First-principles data

Q: What does MS-B86bl give for NbHfS4 (P-6m2)?
A: The density of states N(E) averaged over approximately EF ± 0.2 eV is 0.536 states/eV per atom.

Q: What does r2SCAN give for PbLa2SnO6 (R3)?
A: The a-axis lattice constant is 6.020 Å, the unit-cell parameter c is 15.51 Å, the density is 7.159 g/cm³ and the mean nearest-neighbor separation is 2.181 Å.

Task: estimate the SOGGA result for ordered Ba0.5Sr0.25Ca0.25 (Imm2).
Answer: cell volume per atom 51.4 Å^3/atom

Task: estimate the r2SCAN result for LaGa2Si2 (P-3m1).
Answer: a-axis lattice constant 4.298 Å, unit-cell parameter c 6.817 Å, density 5.094 g/cm³ and mean nearest-neighbor separation 2.634 Å

Task: estimate the HSE06 result for Mg2NbPd3 (P4/mmm) (+1% biaxial strain parallel to (100)).
Answer: cell volume per atom 15.9 Å^3/atom

Task: estimate the MACE-MPA-0 (machine-learned potential) result for Hg4S2SeTe (Cm) (on the lattice of Cd4S2SeTe).
Answer: min. optical phonon freq. at Γ (imag. as negative) 16.80 cm-1

Q: What does rVV10 give for Sn2Sb2Te5 (P-3m1)?
A: The c33 is 48.70 GPa, the c44 is 31.76 GPa and the Poisson's ratio (Voigt–Reuss–Hill average) is 0.244.

Q: What does PET-MAD-S 1.6 (machine-learned potential) give for SrCaNCl (P63mc)?
A: The cell volume per atom is 21.1 Å^3/atom.

Task: estimate the HSE06 result for Sc2AuCu (Fm-3m) (remark: without LO-TO splitting).
Answer: highest-frequency Γ mode without LO–TO splitting 236 cm-1

Task: estimate the PET-MAD-S 1.6 (machine-learned potential) result for RbSc2Br7 (Cmmm).
Answer: min. optical phonon freq. at Γ (imag. as negative) 29.33 cm-1

Task: estimate the SevenNet-0 (machine-learned potential) result for HfZrMoPt (P4mm).
Answer: Voigt–Reuss–Hill shear modulus 18.24 GPa, isotropic Young's modulus in the Voigt–Reuss–Hill (VRH) scheme 52.89 GPa, c11 205.4 GPa, c12 167.8 GPa, c13 166.2 GPa and c33 180.5 GPa

Task: estimate the PBEsol result for Ba3MgO (Pm-3m) (-2% biaxial strain parallel to (001)).
Answer: min. optical phonon freq. at Γ (imag. as negative) -64.07 cm-1